DFT results

Ca2LaGa3HfSi2O14 in C2, (100) surface, against: SiC
functional: DFT-r2SCAN
semilocal ionization energy: 7.49 eV
semilocal EA: 2.71 eV

Tl3LuInAlCl18(001) slab in P2_12_12
functional: r2SCAN+rVV10
semilocal ionization energy: 8.61 eV
semilocal EA: 6.97 eV

scandium orthoarsenate (ScAsO4) in P2_1/c, (11-1)-oriented surface
functional: r2SCAN+rVV10
semilocal ionization energy: 7.07 eV
semilocal EA: 4.36 eV

HfP2S6(0001) slab in R3
functional: r2SCAN+rVV10
semilocal ionization energy: 6.67 eV
semilocal EA: 4.50 eV

Bi2SF4(0001) slab in P-3m1
functional: r2SCAN+rVV10
remark: about 1.8 eV less on a face of like energy
semilocal ionization energy: 8.99 eV
semilocal EA: 6.57 eV

RbMo3O9 in C2, (001) surface
functional: DFT-r2SCAN
remark: from the mean of two faces 0.6 eV apart; the crystal distorts in a learned potential
semilocal ionization energy: 6.31 eV
semilocal EA: 4.74 eV

beryllium chromate (BeCrO4) in P3_121, (10-11)-oriented surface
functional: r2SCAN+rVV10
remark: about 0.9 eV more on a face of like energy
semilocal ionization energy: 8.37 eV
semilocal EA: 5.52 eV

CdGa2SiAs4(110) slab in I-42m, against: TiO2
functional: r2SCAN+rVV10
semilocal ionization energy: 5.20 eV
semilocal EA: 4.34 eV

VBO4(100) slab in I-4
functional: r2SCAN+rVV10
semilocal ionization energy: 9.20 eV
semilocal EA: 5.85 eV

BaMgO2 in P3121, (10-12) surface
functional: DFT-r2SCAN
remark: about 1.5 eV more on a face of like energy
semilocal ionization energy: 3.80 eV
semilocal EA: -0.03 eV

Sr2CdMoO6 in P21/c, (010) surface, against: GaAs
functional: DFT-r2SCAN
semilocal ionization energy: 6.45 eV
semilocal EA: 3.63 eV

Mg8SbP3N12 in Cm, (010) surface, atoms: as cut
functional: r2SCAN+rVV10
semilocal ionization energy: 3.51 eV
semilocal EA: 0.49 eV

LaPaO4(01-12) slab in R-3m
functional: DFT-r2SCAN
semilocal ionization energy: 6.41 eV
semilocal EA: 2.77 eV

PbF3(100) slab in Pmn2_1
functional: r2SCAN+rVV10
semilocal ionization energy: 8.72 eV
semilocal EA: 6.47 eV

Ca2DyTaO6(010) slab in Pc, against: GaAs
functional: DFT-r2SCAN
remark: 4f levels left out
semilocal ionization energy: 6.46 eV
semilocal EA: 1.48 eV

CuCd(OH)Cl2(0001) slab in P-3m1
functional: r2SCAN+rVV10
semilocal ionization energy: 8.30 eV
semilocal EA: 7.63 eV

BiZn6IO8F8(20-1) slab in P2/m
functional: r2SCAN+rVV10
semilocal ionization energy: 8.29 eV
semilocal EA: 6.96 eV

strontium sulphate (SrSO4) in P2_1/c, (100)-oriented surface, against: SiC
functional: DFT-r2SCAN
semilocal ionization energy: 7.78 eV
semilocal EA: 0.89 eV

lithium tetrasilicate (Li2Si4O9) in Pmc2_1, (100)-oriented surface
functional: r2SCAN+rVV10
semilocal ionization energy: 6.97 eV
semilocal EA: 1.02 eV

CsZnAlF6(011) slab in Imma
functional: r2SCAN+rVV10
remark: from the mean of two faces 0.9 eV apart; about 0.7 eV more on a face of like energy
semilocal ionization energy: 7.40 eV
semilocal EA: 1.56 eV

Sr3ONF(001) slab in Pnma
functional: DFT-r2SCAN
semilocal ionization energy: 2.68 eV
semilocal EA: 0.49 eV

PbZnH6F12(10-11) slab in R-3
functional: r2SCAN+rVV10
remark: a learned potential puts a cut that couldn't be used 0.23 J/m² lower
semilocal ionization energy: 9.69 eV
semilocal EA: 5.76 eV

K2Ba3Hf2O5ClF5(001) slab in P4/nmm, against: CdTe
functional: r2SCAN+rVV10
semilocal ionization energy: 5.18 eV
semilocal EA: 1.08 eV

TlBi5B10O24(010) slab in Pc
functional: r2SCAN+rVV10
semilocal ionization energy: 8.27 eV
semilocal EA: 5.74 eV